Simulation summary

GGA-PBE predicts that Si substituting for P in Y2PCl3 (space group P4/mmm) (1 in 4) has a density of states within about 0.4 eV of the Fermi level of 0.201 states/eV per atom.
GGA-PBE predicts that monoclinic HfZr2Nb3N6 (space group Pm, no. 6) has a density of states within about 0.4 eV of the Fermi level of 0.323 states/eV per atom.
r²SCAN gives a neutral germanium vacancy (next to 1 Pb and 3 Si) in orthorhombic PbSiGe2 (space group Pmn2_1, no. 31) (supercell size: 32 atoms) a density of states within about 0.4 eV of the Fermi level of 0.254 states/eV per atom.
GGA-PBE gives Mg substituting for In (next to 4 Ag, 2 Cu and 6 In) in Ag3Cu3In2 (space group Pmm2) (12.5% Mg) a density of states within about 0.4 eV of the Fermi level of 0.287 states/eV per atom.
GGA-PBE gives tetragonal WMoCuAl5 (space group P4/mmm, no. 123) a density of states within about 0.4 eV of the Fermi level of 0.172 states/eV per atom.
GGA-PBE predicts that a boron substitutional on carbon (next to 3 Si and 1 Sn) in trigonal GeSi3C3Sn (space group P3m1, no. 156) (substitution level 1/12) has a density of states within about 0.4 eV of the Fermi level of 0.089 states/eV per atom.
PW91 predicts that a 2D form of TiS2 has a density of states within about 0.4 eV of the Fermi level of 0.167 states/eV per atom.
r²SCAN predicts that tetragonal MnCoNi6 (space group P4/mmm, no. 123) has a density of states within about 0.4 eV of the Fermi level of 0.845 states/eV per atom, a spin polarisation near the Fermi level of -63.45 % and a largest spin moment on one atom of 3.625 μB.